First-principles data

clean Ru(0001), Ru atom (in C8H10O2Ru; bonded to 6 C, and to 2 Ru of the surface) of the adsorbed product of the step Ru(dmbd)(CO)3 → Ru(dmbd)(CO)2* + CO* (dmbd = 2,3-dimethylbutadiene), surface concentration Γ = 0.99 nm⁻² by PBEsol ΔSCF on r²SCAN+rVV10 geometries (remark: its lab check passed, but had no case like this; the product may have lower forms; less sure for a transition metal in a compound) → Ru 3d5/2 core-level binding energy (CLBE, Fermi-level reference, aligned to one measured peak) 280.03 eV, Ru 3d5/2 BE shift from the substrate signal 0.04 eV